DFT results

Q: What does RPBE give for monoclinic ordered NiSi0.75Ge0.25 in Pm (remark: doubtful: it includes the strain energy of another functional's geometry)?
A: The heat of formation is -0.38 eV per atom.

Q: What does r2SCAN+D3(BJ) give for trigonal K2ZnSiH8 in P3m1?
A: The heat of formation is -0.06 eV per atom.

Q: What does MACE-MPA-0 (machine-learned potential) give for monoclinic Ti2ZrMoS8 in C2/m?
A: The heat of formation is -1.12 eV per atom.

Task: estimate the PBEsol result for hexagonal V3Te4 in P6_3/m.
Answer: heat of formation -0.32 eV per atom

Q: What does PBEsol give for tetragonal LaYV2O8 in I-4m2?
A: The heat of formation is -3.11 eV per atom.

Task: estimate the PBE result for trigonal MnMg4S5 in P3m1.
Answer: heat of formation -1.26 eV per atom

Q: What does PBE give for ZrNiGe2Si2 in C2?
A: The heat of formation is -0.08 eV per atom.

Task: estimate the PET-OMat-S (machine-learned potential) result for monoclinic MoCrBi4 in C2.
Answer: heat of formation 0.43 eV per atom

Q: What does PBEsol give for an ultrathin sheet of ZrS2?
A: The heat of formation is -1.66 eV per atom.

Task: estimate the PBEsol result for tetragonal ZrCd in P4/nmm.
Answer: heat of formation -0.14 eV per atom

Task: estimate the PBE result for Ga4N3As in Cm.
Answer: heat of formation -0.14 eV per atom

Q: What does LAK give for trigonal Si2SbAsTe5 in P3m1 (remark: doubtful: it includes the strain energy of another functional's geometry)?
A: The heat of formation is 0.27 eV per atom.